[transition-state theory on r²SCAN+rVV10] clean W(110), reaction [C3H7O]* + Mo(CO)6 → [C3H7O]Mo(CO)5* + CO at a full inhibitor layer of isopropanol (bound by iPrOH → C3H7O* + ½ H2; 4.0 per nm²), less one molecule per cell,, 1.48 nm² surface unit cell, gas-phase pressure of 10 Pa (remark: not checked against measurements; from a constrained structure, not a true saddle; other bonds change too; the top may be a constrained point on the way into the layer; with estimated vibrations): log10 of the site-normalised net rate (s⁻¹) at 150 °C, parallel reactions not considered = -5.5, log10 of the site-normalised net rate (s⁻¹) at 250 °C, parallel reactions not considered = -4.9, log10 of the site-normalised net rate (s⁻¹) at 350 °C, parallel reactions not considered = -4.4
[transition-state theory on optB88-vdW//r²SCAN+rVV10] amorphous Si3N4 with 4.3 NH2 and 4.3 NH per nm², carrying the product of Ru(dmbd)(CO)3 → Ru(dmbd)(CO)2* + CO, reaction Ru(dmbd)(CO)2* + H2 → RuH(CO)2(dmbd·H)*, 1.16 nm² surface unit cell, gas-phase pressure of 10 Pa (remark: not checked against measurements; a higher saddle may lie on the way; its edge-sharing tetrahedra may be unusually reactive; one patch of a glass that a learned potential made; the product can fall back, so it assumes a further step that takes 1 s; the slab has a lower form): log10 of the site-normalised net rate (s⁻¹) at 150 °C, parallel reactions not considered = -14.2, log10 of the site-normalised net rate (s⁻¹) at 250 °C, parallel reactions not considered = -13.5, log10 of the site-normalised net rate (s⁻¹) at 350 °C, parallel reactions not considered = -13.1, log10 of the site-normalised net rate (s⁻¹) at 450 °C, parallel reactions not considered = -12.8
[transition-state theory on r²SCAN+rVV10] clean Ru(0001), reaction C3H7ClSi* → C3H7* + ClSi* at a full inhibitor layer of trichloro(propyl)silane (bound by Si(nPr)Cl3 → SiC3H7Cl* + 2 Cl*; 1.3 per nm²), cell footprint 1.57 nm² (remark: this method missed its lab check on layers' densities and losses; a higher saddle may lie on the way; an unconfirmed saddle; the product can fall back, so it assumes a further step that takes 1 s; the products may lie far above their lowest places; with estimated vibrations): log10 of the site-normalised net rate (s⁻¹) at 150 °C, parallel reactions not considered = -2.8, log10 of the site-normalised net rate (s⁻¹) at 250 °C, parallel reactions not considered = -2.3, log10 of the site-normalised net rate (s⁻¹) at 350 °C, parallel reactions not considered = -1.9, log10 of the site-normalised net rate (s⁻¹) at 450 °C, parallel reactions not considered = -1.7
[transition-state theory on ωB97M-V//r²SCAN+rVV10] a-Al2O3 with a surface OH coverage of 7.2 per nm², reaction [C2H5S2]* + MoO2Cl2 → Cl* + [C2H5S2]MoO2Cl at a full inhibitor layer of 1,2-ethanedithiol (bound by ethanedithiol + OH* → C2H5S2* + H2O; 2.7 per nm²), 1.11 nm² surface unit cell, gas-phase pressure of 10 Pa (remark: not checked against measurements; an unconfirmed saddle; in the adsorbed product the ligand only bridges to the surface; one patch of a glass that a learned potential made; the separated products may be too high; the slab has a lower form; with estimated vibrations): log10 of the site-normalised net rate (s⁻¹) at 250 °C, parallel reactions not considered = 3.2, log10 of the site-normalised net rate (s⁻¹) at 400 °C, parallel reactions not considered = 2.1, log10 of the site-normalised net rate (s⁻¹) at 550 °C, parallel reactions not considered = 1.5
[transition-state theory on HSE06-D3(BJ)//r²SCAN+rVV10] methyl-terminated amorphous SiO2 with residual OH (2.8 Si-CH3 and 1.4 OH per nm²), a model of SiOCH, reaction OH* + FC6H4NH2 → C6H5FN* + H2O, 1.45 nm² surface unit cell, gas-phase pressure of 10 Pa (remark: r2SCAN+rVV10 missed its lab check on sticking probabilities; one patch of a glass that a learned potential made; the slab may have a lower form; with estimated vibrations): log10 of the site-normalised net rate (s⁻¹) at 150 °C, parallel reactions not considered = -11.6, log10 of the site-normalised net rate (s⁻¹) at 250 °C, parallel reactions not considered = -9.7, log10 of the site-normalised net rate (s⁻¹) at 350 °C, parallel reactions not considered = -8.4, log10 of the site-normalised net rate (s⁻¹) at 450 °C, parallel reactions not considered = -7.4
[transition-state theory on optB88-vdW//r²SCAN+rVV10] bare TiN(100) surface, reaction Ru(EtCp)2 → C14H17Ru* + H* (by C-H scission, on the surface's metal atoms; Ru(EtCp)2 = bis(ethylcyclopentadienyl)ruthenium) at a full inhibitor layer of pivalic acid (bound by tBuCOOH → C5H9O2* + ½ H2; 3.9 per nm²), 1.78 nm² surface unit cell, gas-phase pressure of 10 Pa (remark: not checked against measurements; from a constrained structure, not a true saddle; its electronic state is in doubt; the final products' energy is unknown; the reference layer relaxed to a lower form; with estimated vibrations): log10 of the site-normalised net rate (s⁻¹) at 150 °C, parallel reactions not considered = -28.8, log10 of the site-normalised net rate (s⁻¹) at 250 °C, parallel reactions not considered = -23.5, log10 of the site-normalised net rate (s⁻¹) at 350 °C, parallel reactions not considered = -19.8
[transition-state theory on rev-vdW-DF2//r²SCAN+rVV10] clean Mo(110), reaction AlMe2(OiPr) → AlMe2* + OiPr* (AlMe2(OiPr) = isopropoxodimethylaluminium), 1.12 nm² surface unit cell, gas-phase pressure of 10 Pa (remark: this method missed its lab check on sticking probabilities; a lower path may exist; other bonds change too; the product can fall back, so it assumes a further step that takes 1 s; with estimated vibrations): log10 of the site-normalised net rate (s⁻¹) at 150 °C, parallel reactions not considered = 0.1, log10 of the site-normalised net rate (s⁻¹) at 250 °C, parallel reactions not considered = 0.0, log10 of the site-normalised net rate (s⁻¹) at 350 °C, parallel reactions not considered = 0.0, log10 of the site-normalised net rate (s⁻¹) at 450 °C, parallel reactions not considered = 0.0
[transition-state theory on ωB97M-V//r²SCAN+rVV10] hydroxylated m-ZrO2(-111) with 4.5 bridging OH/nm², reaction O-[C4H12NSi]* + Hf(NMe2)4 → O-Hf(NMe2)3* + [C4H12NSi]NMe2* (Hf(NMe2)4 = tetrakis(dimethylamido)hafnium) at a full inhibitor layer of bis(dimethylamino)dimethylsilane (bound by SiMe2(NMe2)2 + H* → SiC4H12N* + C2H7N; 2.3 per nm²), 1.33 nm² surface unit cell, gas-phase pressure of 10 Pa (remark: not checked against measurements; from a constrained structure, not a true saddle; the final products' energy is unknown; the reference layer relaxed to a lower form; with estimated vibrations): log10 of the site-normalised net rate (s⁻¹) at 150 °C, parallel reactions not considered = -44.7, log10 of the site-normalised net rate (s⁻¹) at 250 °C, parallel reactions not considered = -37.8, log10 of the site-normalised net rate (s⁻¹) at 350 °C, parallel reactions not considered = -33.0
[transition-state theory on rev-vdW-DF2//r²SCAN+rVV10] clean Cu(111), reaction MoCl5 → MoCl4* + Cl* at a full inhibitor layer of butylphosphonic acid (bound by BuPO3H2 → PC4H10O3* + ½ H2; 5.4 per nm²), less one molecule per cell,, 1.48 nm² surface unit cell, gas-phase pressure of 10 Pa (remark: not checked against measurements; each molecule is taken to wait as the bound ion; from a constrained structure, not a true saddle; the adsorbed precursor is ionized, so this holds only at about one per cell; the inhibitors move aside, over an unknown barrier; the product can fall back, so it assumes a further step that takes 1 s; the reference layer relaxed to a lower form; the top may be a constrained point on the way into the layer; with estimated vibrations): log10 of the site-normalised net rate (s⁻¹) at 250 °C, parallel reactions not considered = -8.3, log10 of the site-normalised net rate (s⁻¹) at 400 °C, parallel reactions not considered = -9.4, log10 of the site-normalised net rate (s⁻¹) at 550 °C, parallel reactions not considered = -10.2
[transition-state theory on optB88-vdW//r²SCAN+rVV10] amorphous HfO2 with 6.7 OH per nm², reaction O-H* + MoO2Cl2 → O-MoO2Cl* + HCl at a full inhibitor layer of trimethoxy(propyl)silane (bound by Si(nPr)(OMe)3 + H* → SiC5H13O2* + CH4O; 2.5 per nm²), 1.19 nm² cell, gas at 10 Pa (remark: not checked against measurements; from a constrained structure, not a true saddle; one patch of a glass that a learned potential made; other bonds change too; with estimated vibrations): log10 of the site-normalised net rate (s⁻¹) at 250 °C, parallel reactions not considered = -9.9, log10 of the site-normalised net rate (s⁻¹) at 400 °C, parallel reactions not considered = -7.8, log10 of the site-normalised net rate (s⁻¹) at 550 °C, parallel reactions not considered = -6.5
[transition-state theory on optB88-vdW//r²SCAN+rVV10] a-TiO2 with a surface OH coverage of 4.1 per nm², reaction O-H* + MoO2Cl2 → O-MoO2Cl* + HCl at a full inhibitor layer of ethanol (bound by EtOH + OH* → C2H5O* + H2O; 4.1 per nm²), less one molecule per cell,, 1.46 nm² surface unit cell, gas-phase pressure of 10 Pa (remark: not checked against measurements; from a constrained structure, not a true saddle; one patch of a glass that a learned potential made; the products lie above the transition state; with estimated vibrations): log10 of the site-normalised net rate (s⁻¹) at 250 °C, parallel reactions not considered = 0.1, log10 of the site-normalised net rate (s⁻¹) at 400 °C, parallel reactions not considered = 0.6, log10 of the site-normalised net rate (s⁻¹) at 550 °C, parallel reactions not considered = 0.7
[transition-state theory on optB88-vdW//r²SCAN+rVV10] NH2/OH/NH-terminated amorphous Si2N2O (1.7, 3.4 and 3.4 groups/nm², respectively), reaction O-H* + B2H6 → O-BH2* + BH3* + H2 (with further changes of bonds), 1.18 nm² surface unit cell, gas-phase pressure of 10 Pa (remark: r2SCAN+rVV10 missed its lab check on sticking probabilities; a lower path may exist; its edge-sharing tetrahedra may be unusually reactive; one patch of a glass that a learned potential made; other bonds change too; the slab has a lower form): log10 of the site-normalised net rate (s⁻¹) at 150 °C, parallel reactions not considered = -4.2, log10 of the site-normalised net rate (s⁻¹) at 250 °C, parallel reactions not considered = -3.2, log10 of the site-normalised net rate (s⁻¹) at 350 °C, parallel reactions not considered = -2.5, log10 of the site-normalised net rate (s⁻¹) at 450 °C, parallel reactions not considered = -2.0
[transition-state theory on HSE06-D3(BJ)//r²SCAN+rVV10] AlN(0001) with a mixed 3:1 NH2:NH3 termination, one group on every top Al atom, reaction N-H* + MoO2Cl2 → N-MoOCl2(OH)*, 1.00 nm² surface unit cell, gas-phase pressure of 10 Pa (remark: r2SCAN+rVV10 missed its lab check on sticking probabilities; a higher saddle may lie on the way; includes a surface proton's move; other bonds change too; the polar slab has an unscreened field; the product can fall back, so it assumes a further step that takes 1 s; with estimated vibrations): log10 of the site-normalised net rate (s⁻¹) at 150 °C, parallel reactions not considered = 0.2, log10 of the site-normalised net rate (s⁻¹) at 250 °C, parallel reactions not considered = -2.7, log10 of the site-normalised net rate (s⁻¹) at 350 °C, parallel reactions not considered = -4.7, log10 of the site-normalised net rate (s⁻¹) at 450 °C, parallel reactions not considered = -6.1